amorphous In-Zn oxide (In:Zn = 1:3), defect-free | HSE06 ΔSCF on r2SCAN geometries (remark: such values missed their lab check; a learned potential made the glass) | change in mean BE difference (O 1s minus Zn 2p) relative to crystalline ZnO, upper extreme of 7 quenched samples: -0.41 eV | spread (1 SD) of the change in the mean O 1s − Zn 2p core-level binding energy separation among 7 quenched structures: 0.05 eV
amorphous Ga-Zn oxide (Ga:Zn = 1:2), Zn atom (bonded to 4 O; 3.88 Å from the defect) at an O vacancy (charge +2; the missing O was bonded to 1 Ga and 2 Zn; nearest metals Zn at 1.7 Å, Ga at 2.6 Å, Zn at 3.1 Å, Zn at 3.2 Å and Ga at 3.3 Å) | HSE06 on r2SCAN geometries (remark: such values missed their lab check; a learned potential made the glass) | ⁶⁷Zn quadrupole coupling constant (C_Q): 18.7 MHz
reaction Ru(Me-amd)2(CO)2* → Ru(Me-amd)(CO)2* + Me-amd* on Ru(0001) precovered with 3.8 NH per nm², 1.59 nm² cell, Me-amd: N,N'-dimethylacetamidinate | optB88-vdW//rev-vdW-DF2 (remark: the same calculation in rev-vdW-DF2 missed its lab check on clean surfaces' barriers; the barrier may be far too high, as the path may not begin at the reactant's lowest pose; the clean surface was searched harder than the layer; DFT didn't follow the whole path) | coverage-induced shift of the transition-state energy from its clean-surface value, both relative to the gas phase: 1.20 eV
reaction [Ir(H2O)6]³⁺ + C2H4NO2⁻ ⇌ [Ir(C2H4NO2)(H2O)4]²⁺ + 2 H2O in aqueous solution, ligand, in any protonation state: glycinate | ωB97M-V/SMD//B3LYP-D4 with 12 explicit outer waters plus a DLPNO-CCSD(T) correction found without them (remark: the same calculation in ωB97M-V/SMD missed its lab check; the method's mean absolute error on like measurements is 2.3 log units) | log K for binding at 25 °C: 22.4
Ca-Ti co-doped h-BN-like AlN (8.33% Ca, 8.33% Ti of cation sites), constrained to be planar, 0% biaxial strain relative to the wurtzite phase's (0001) plane, one Al40Ca4Ti4N48 SQS cell | HSE06 on r2SCAN+rVV10 geometries (remark: not checked against measurements) | valence-band maximum (VBM) position vs. that of the WZ film, with energies lined up at the anions: 0.87 eV | conduction band minimum relative to that of the wurtzite film, aligned at the anions: 0.06 eV
ZnInGaO4 (space group R3m), Co on Ga's site, ordered model, neutral, 2 unpaired electrons, 1e20 defects/cm³ | HSE06 (partly with r2SCAN force constants) + T-matrix and Boltzmann transport (remark: the same calculation in r2SCAN missed its lab check; leaves out scattering by the defect's spin or reorientation; the real, disordered material conducts heat much less well) | mean inverse phonon lifetime at 1.5 THz from defect-induced force-constant changes alone: 0.096 ns⁻¹
a-InGaZnO (In:Ga:Zn = 2:1:3), In atom (neighbours O at 2.01, 2.09, 2.09 and 2.11 Å; nearest metal In at 3.11 Å; 2.25 Å from the defect) at an O vacancy (charge +2; the missing O was bonded to 2 In and 2 Zn; nearest metals Zn at 2.1 Å, In at 2.3 Å, In at 2.3 Å, Zn at 2.4 Å and Zn at 3.5 Å) | LAK ΔSCF on r2SCAN geometries (remark: not checked against measurements; a learned potential made the glass; without the cell's charged background, about 0.2 eV higher per unit of positive charge) | In 3d core-level shift (CLS) from the mean In binding energy in the pristine film: 0.51 eV
HfO2 (space group #29), H–Al complex (H_i–Al_Hf), charge -1, spin 1/2, about C1 symmetry, nucleus: Hf with 7 O at 2.05 to 2.44 Å, with the most spin | DD-PBE0 on HSE06 geometries (remark: this charge is never the stable one; the electron may be partly the host's own) | net spin within the atom's Voronoi cell: 0.280 electrons